RPBE//PBE0-D3(BJ) gives the gas-phase reaction SiCl3CH3 → CH3 + SiCl3 (remark: not checked against measurements) a ΔH$_r$(T = 298 K) of 338.2 kJ mol⁻¹.